Simulation summary

Calculations on a free-standing 0.72 nm thick (100) film of NiAl (Pm-3m) (5 atomic layers, both faces Al-terminated, with 6.1 H atoms/nm² adsorbed in an ordered layer on the top face, 300 K, current along [011]) with RPBE on rescaled r2SCAN geometries (remark: not checked against measurements) yield a Sharvin conductance per unit width of 8.06 G₀/nm, a specific ballistic conductance Gb/A of 0.857 ×10¹⁵ S/m², a ratio of ballistic conductance per cross-sectional area to that of the bulk of 0.859 and a conductivity relative to bulk at the same constant relaxation time of 0.870.
Calculations on a free-standing (110) slab, 0.44 nm thick, of Au (Fm3̄m, No. 225) (at 300 K, for charge transport in the [11̄0] direction in a slab of 3 atomic planes) with RPBE on rescaled r2SCAN geometries (remark: not checked against measurements) yield a Sharvin conductance per unit width of 5.56 G₀/nm, a specific ballistic conductance Gb/A of 0.968 ×10¹⁵ S/m², a ratio of ballistic conductance per cross-sectional area to that of the bulk of 1.11 and a conductivity relative to bulk at the same constant relaxation time of 1.06.
With r2SCAN, we obtain for a free-standing (100) slab, 1.1 nm thick, of CoSi (P2₁3, No. 198) (20 atomic layers, Co/Si termination on both surfaces, each cut 0.87 Å above the next Co/Si layer, ordered F adlayer on the top surface at 5.2 atoms/nm², T = 300 K, transport along the lower-conductance in-plane <100> direction) (remark: not checked against measurements; magnetic here, unlike the bulk, perhaps spuriously; functionals differ widely on its moments) a G_ball/W (ΔEF = -0.2 eV) of 2.74 G₀/nm, a G_ball/W (ΔEF = -0.1 eV) of 2.82 G₀/nm, a G_ball/W (ΔEF = +0.1 eV) of 2.42 G₀/nm and a G_ball/W (ΔEF = +0.2 eV) of 2.93 G₀/nm.
Calculations on a free-standing 0.23 nm thick (10-10) film of Ru (P63/mmc) (2 atomic layers, both faces Ru-terminated and cut 0.78 Å above the next layer, 300 K, current along [0001]) with RPBE on rescaled r2SCAN geometries (remark: not checked against measurements; the relaxation wasn't fully converged) yield a G_ball/W (ΔEF = -0.2 eV) of 5.62 G₀/nm, a G_ball/W (ΔEF = -0.1 eV) of 5.91 G₀/nm, a G_ball/W (ΔEF = +0.1 eV) of 5.80 G₀/nm and a G_ball/W (ΔEF = +0.2 eV) of 5.09 G₀/nm.
With RPBE on rescaled r2SCAN geometries, we obtain for a free-standing (111) slab, 1.18 nm thick, of ScAl₃ (Pm3̄m, No. 221) (5 atomic planes, ordered array of 3.5 N adatoms per nm² on the upper surface, at 300 K, current flow in the [101̄] direction) (remark: not checked against measurements) a G_ball/W (ΔEF = -0.2 eV) of 5.40 G₀/nm, a G_ball/W (ΔEF = -0.1 eV) of 5.43 G₀/nm, a G_ball/W (ΔEF = +0.1 eV) of 4.49 G₀/nm and a G_ball/W (ΔEF = +0.2 eV) of 5.07 G₀/nm.
Calculations on a free-standing (111) slab, 0.9 nm thick, of Pt (Fm3̄m, No. 225) (at 300 K, for charge transport in the [101̄] direction in a slab of 4 atomic planes) with PBEsol (remark: not checked against measurements) yield a Sharvin conductance per unit width of 22.1 G₀/nm, a specific ballistic conductance Gb/A of 1.89 ×10¹⁵ S/m², a ratio of ballistic conductance per cross-sectional area to that of the bulk of 0.884 and a conductivity relative to bulk at the same constant relaxation time of 0.755.
With r2SCAN, we obtain for a free-standing (110) slab, 0.99 nm thick, of Al₂Cu (I4/mcm, No. 140) (9 atomic planes, both surfaces truncated at the Al plane 1.35 Å above the next Al plane, ordered array of 4.9 H adatoms per nm² on the upper surface, current in the [001] direction at 300 K) (remark: not checked against measurements) a G_ball/W (ΔEF = -0.2 eV) of 7.87 G₀/nm, a G_ball/W (ΔEF = -0.1 eV) of 8.59 G₀/nm, a G_ball/W (ΔEF = +0.1 eV) of 7.16 G₀/nm and a G_ball/W (ΔEF = +0.2 eV) of 6.08 G₀/nm.
With r2SCAN, we obtain for a free-standing (112̄0) slab, 1.78 nm thick, of MoP (P6̄m2, No. 187) (at 300 K, for charge transport in the [0001] direction in a slab of 11 atomic planes) (remark: not checked against measurements; magnetic here, unlike the bulk, perhaps spuriously; functionals differ widely on its moments) a Sharvin conductance per unit width of 11.3 G₀/nm, a specific ballistic conductance Gb/A of 0.493 ×10¹⁵ S/m², a ratio of ballistic conductance per cross-sectional area to that of the bulk of 0.672, a conductivity relative to bulk at the same constant relaxation time of 0.412 and a majority-spin fraction of the ballistic conductance of 57 %.
Calculations on a free-standing (100) slab, 0.45 nm thick, of AlRh (Pm3̄m, No. 221) (3 atomic layers thick, Al-terminated top and bottom, current in the [010] direction at 300 K) with RPBE on rescaled r2SCAN geometries (remark: not checked against measurements; the relaxation wasn't fully converged; functionals differ widely on its moments) yield a G_ball/W (ΔEF = -0.2 eV) of 5.55 G₀/nm, a G_ball/W (ΔEF = -0.1 eV) of 6.23 G₀/nm, a G_ball/W (ΔEF = +0.1 eV) of 7.17 G₀/nm and a G_ball/W (ΔEF = +0.2 eV) of 7.61 G₀/nm.
Calculations on a free-standing (111) slab, 0.78 nm thick, of AlRu (Pm3̄m, No. 221) (9 atomic layers, Al-terminated on both sides, ordered F adlayer of 6.5 atoms/nm² on the top surface, T = 300 K, transport along [12̄1]) with RPBE on rescaled r2SCAN geometries (remark: not checked against measurements) yield a Sharvin conductance per unit width of 5.98 G₀/nm, a specific ballistic conductance Gb/A of 0.590 ×10¹⁵ S/m², a ratio of ballistic conductance per cross-sectional area to that of the bulk of 0.443, a conductivity relative to bulk at the same constant relaxation time of 0.264 and a ballistic conductance normalized to the clean-film value in the same crystallographic direction of 1.14.
Calculations on a free-standing (111) slab, 1.24 nm thick, of TiSi₂ (Fddd, No. 70) ([101̄] transport at 300 K, thickness of 20 atomic layers, both outermost layers Si, each 0.28 Å from the subsurface Si layer as cut, lattice parameters ordered a < b < c) with PBEsol on rescaled r2SCAN geometries (remark: not checked against measurements; partly reconstructed from the ideal cut) yield a Sharvin conductance per unit width of 6.17 G₀/nm, a specific ballistic conductance Gb/A of 0.387 ×10¹⁵ S/m², a ratio of ballistic conductance per cross-sectional area to that of the bulk of 0.661 and a conductivity relative to bulk at the same constant relaxation time of 0.336.
Calculations on a free-standing (110) slab, 0.47 nm thick, of Nb (Im3̄m, No. 229) (at 300 K, for charge transport in the [11̄1̄] direction in a slab of 2 atomic planes) with PBEsol on rescaled r2SCAN geometries (remark: not checked against measurements) yield a G_ball/W (ΔEF = -0.2 eV) of 9.47 G₀/nm, a G_ball/W (ΔEF = -0.1 eV) of 10.3 G₀/nm, a G_ball/W (ΔEF = +0.1 eV) of 9.90 G₀/nm and a G_ball/W (ΔEF = +0.2 eV) of 9.90 G₀/nm.
Calculations on a free-standing 0.66 nm thick (111) film of Rh (Fm-3m) (3 atomic layers, with 8 O atoms/nm² adsorbed in an ordered layer on the top face, 300 K, current along [10-1]) with r2SCAN (remark: not checked against measurements; magnetic here, unlike the bulk, perhaps spuriously; functionals differ widely on its moments) yield a Sharvin conductance per unit width of 11.4 G₀/nm, a specific ballistic conductance Gb/A of 1.34 ×10¹⁵ S/m², a ratio of ballistic conductance per cross-sectional area to that of the bulk of 0.579, a conductivity relative to bulk at the same constant relaxation time of 0.356, a majority-spin fraction of the ballistic conductance of 46 % and a ballistic conductance normalized to the clean-film value in the same crystallographic direction of 0.644.
With PBEsol on rescaled r2SCAN geometries, we obtain for a free-standing (110) slab, 1.79 nm thick, of W (Im3̄m, No. 229) (at 300 K, for charge transport in the [001] direction in a slab of 8 atomic planes) (remark: not checked against measurements) a G_ball/W (ΔEF = -0.2 eV) of 25.3 G₀/nm, a G_ball/W (ΔEF = -0.1 eV) of 24.9 G₀/nm, a G_ball/W (ΔEF = +0.1 eV) of 27.8 G₀/nm and a G_ball/W (ΔEF = +0.2 eV) of 29.1 G₀/nm.
Calculations on a free-standing 2.16 nm thick (0001) film of TaN (P-6m2) (15 atomic layers, both faces Ta-terminated, 300 K, current along [1-100]) with r2SCAN (remark: not checked against measurements; magnetic here, unlike the bulk, perhaps spuriously; functionals differ widely on its moments; another spin state competes) yield a Sharvin conductance per unit width of 6.72 G₀/nm, a specific ballistic conductance Gb/A of 0.240 ×10¹⁵ S/m², a ratio of ballistic conductance per cross-sectional area to that of the bulk of 6.72, a conductivity relative to bulk at the same constant relaxation time of 6.84 and a majority-spin fraction of the ballistic conductance of 20 %.
With RPBE on rescaled r2SCAN geometries, we obtain for a free-standing (001) slab, 1.18 nm thick, of NbAs (I4₁md, No. 109) (8-atomic-layer asymmetric slab, ordered H adsorption on the Nb-terminated top side at 8.3 × 10¹⁴ atoms/cm², 300 K, conduction along the low-conductance in-plane <100> axis) (remark: not checked against measurements; functionals differ widely on its moments) a Sharvin conductance per unit width of 4.48 G₀/nm, a specific ballistic conductance Gb/A of 0.292 ×10¹⁵ S/m², a ratio of ballistic conductance per cross-sectional area to that of the bulk of 5.46, a conductivity relative to bulk at the same constant relaxation time of 3.00 and a ballistic conductance normalized to the clean-film value in the same crystallographic direction of 1.06.
Calculations on a free-standing (101̄0) slab, 1.9 nm thick, of Os (P6₃/mmc, No. 194) (16 atomic planes, top and bottom Os-terminated and truncated 0.79 Å above the next plane, [0001] transport at 300 K) with PBEsol + non-self-consistent spin-orbit coupling on rescaled r2SCAN geometries (remark: not checked against measurements; functionals differ widely on its moments) yield a Sharvin conductance per unit width of 21.0 G₀/nm, a specific ballistic conductance Gb/A of 0.859 ×10¹⁵ S/m², a ratio of ballistic conductance per cross-sectional area to that of the bulk of 0.617 and a conductivity relative to bulk at the same constant relaxation time of 0.404.
Calculations on a free-standing (100) slab, 1.43 nm thick, of Cu (Fm3̄m, No. 225) (at 300 K, for charge transport in the [011] direction in a slab of 8 atomic planes) with r2SCAN (remark: not checked against measurements) yield a Sharvin conductance per unit width of 21.0 G₀/nm, a specific ballistic conductance Gb/A of 1.14 ×10¹⁵ S/m², a ratio of ballistic conductance per cross-sectional area to that of the bulk of 0.969 and a conductivity relative to bulk at the same constant relaxation time of 0.892.
Calculations on a free-standing (100) slab, 0.19 nm thick, of Ir (Fm3̄m, No. 225) (1 monolayer, 300 K, transport along [011]) with PBEsol on rescaled r2SCAN geometries (remark: not checked against measurements; the relaxation wasn't fully converged; functionals differ widely on its moments) yield a G_ball/W (ΔEF = -0.2 eV) of 11.1 G₀/nm, a G_ball/W (ΔEF = -0.1 eV) of 11.4 G₀/nm, a G_ball/W (ΔEF = +0.1 eV) of 10.7 G₀/nm and a G_ball/W (ΔEF = +0.2 eV) of 10.5 G₀/nm.
Calculations on a free-standing 0.22 nm thick (0001) film of NbSi2 (P6222) (1 atomic layer, 300 K, current along [10-10]) with RPBE on rescaled r2SCAN geometries (remark: not checked against measurements) yield a Sharvin conductance per unit width of 5.20 G₀/nm, a specific ballistic conductance Gb/A of 1.82 ×10¹⁵ S/m², a ratio of ballistic conductance per cross-sectional area to that of the bulk of 5.32, a conductivity relative to bulk at the same constant relaxation time of 8.25 and a majority-spin fraction of the ballistic conductance of 51 %.
With PBEsol on rescaled r2SCAN geometries, we obtain for a free-standing (110) slab, 0.22 nm thick, of Mo (Im3̄m, No. 229) (1 monolayer, 300 K, transport along [001]) (remark: not checked against measurements; the relaxation wasn't fully converged; functionals differ widely on its moments) a G_ball/W (ΔEF = -0.2 eV) of 10.3 G₀/nm, a G_ball/W (ΔEF = -0.1 eV) of 10.8 G₀/nm, a G_ball/W (ΔEF = +0.1 eV) of 11.2 G₀/nm and a G_ball/W (ΔEF = +0.2 eV) of 11.2 G₀/nm.
Calculations on a free-standing (0001) slab, 1.28 nm thick, of WC (P6̄m2, No. 187) (9 atomic layers thick, W-terminated top and bottom, current in the [11̄00] direction at 300 K) with RPBE on rescaled r2SCAN geometries (remark: not checked against measurements) yield a Sharvin conductance per unit width of 6.65 G₀/nm, a specific ballistic conductance Gb/A of 0.401 ×10¹⁵ S/m², a ratio of ballistic conductance per cross-sectional area to that of the bulk of 1.46 and a conductivity relative to bulk at the same constant relaxation time of 1.48.
Calculations on a free-standing (110) slab, 1.13 nm thick, of Al (Fm3̄m, No. 225) (at 300 K, for charge transport in the [001] direction in a slab of 8 atomic planes) with PBEsol on rescaled r2SCAN geometries (remark: not checked against measurements) yield a Sharvin conductance per unit width of 19.1 G₀/nm, a specific ballistic conductance Gb/A of 1.30 ×10¹⁵ S/m², a ratio of ballistic conductance per cross-sectional area to that of the bulk of 0.840 and a conductivity relative to bulk at the same constant relaxation time of 0.731.
Calculations on a free-standing (111) slab, 4.04 nm thick, of NiSi₂ (Fm3̄m, No. 225) (39 atomic planes, Si termination top and bottom, bulk-truncated d12(Si–Ni) = 0.78 Å, 300 K, I ∥ [101̄]) with RPBE on rescaled r2SCAN geometries (remark: not checked against measurements) yield a Sharvin conductance per unit width of 26.8 G₀/nm, a specific ballistic conductance Gb/A of 0.505 ×10¹⁵ S/m², a ratio of ballistic conductance per cross-sectional area to that of the bulk of 0.849 and a conductivity relative to bulk at the same constant relaxation time of 0.671.